Simulation summary

| crystal | system | method | remark | result |
|---|---|---|---|---|
| interstitial H in amorphous In-Ge oxide (In:Ge = 5:1) | Fermi level at the conduction band minimum, against ½H2 | HSE06 | a learned potential made the glass; not checked against measurements; some of its traps are shallow in r2SCAN, and may ionise in a larger cell | standard deviation of the site-dependent formation energy for the charge state q = -1 0.39 eV |
| amorphous indium zinc oxide (1:2 In:Zn) with one O replaced by N | EF − E_CBM = 0, vs. ½N₂ and ½O₂ | HSE06 | a learned potential made the glass; not checked against measurements, and a related check on crystals missed | standard deviation of the site-dependent formation energy for the charge state q = +1 0.43 eV |
| interstitial H in amorphous In-Si-O with an In/Si atomic ratio of 5/1 | Fermi energy at EC, chemical potential set by ½H₂ | HSE06 | a learned potential made the glass; not checked against measurements | standard deviation of the site-dependent formation energy for the charge state q = +1 0.28 eV; intersite standard deviation of the energy of formation at charge -1 (hydride centres only at charge -1) 0.23 eV |
| V_O in amorphous In-La-O (In:La = 5:1 at. ratio) | Fermi energy at EC, chemical potential set by ½O₂ | HISS | a learned potential made the glass; not checked against measurements; some of its traps are shallow in r2SCAN, and may ionise in a larger cell; at some sites another trap is over 1 eV lower | standard deviation of the site-dependent formation energy for the charge state q = 0 0.86 eV |
| missing oxygen atom in amorphous In-Sn-Zn oxide with In, Sn and Zn in the atomic ratio 3:1:2 | Fermi energy at EC, chemical potential set by ½O₂ | HSE06 | a learned potential made the glass; not checked against measurements; some of its traps are shallow in r2SCAN, and may ionise in a larger cell; at some sites another trap is over 1 eV lower | standard deviation of the site-dependent formation energy for the charge state q = 0 0.38 eV |
| Cl on O's site in amorphous In-Ga oxide (In:Ga = 1:5) | Fermi level at the conduction band minimum, against ½Cl2 and ½O2 | r²SCAN | a learned potential made the glass; not checked against measurements; some of its traps are shallow in r2SCAN, and may ionise in a larger cell | standard deviation of the site-dependent formation energy for the charge state q = -1 0.59 eV |